{"compound": "YAg2Pb2", "space_group": "I4/mmm, #139", "method": "PBEsol", "bulk modulus K [GPa]": 66}
{"compound": "Ca3In2O6", "space_group": "I4/mmm, #139", "system": "at 12 GPa", "method": "RS-DDH", "calculated band gap [eV]": 3.37}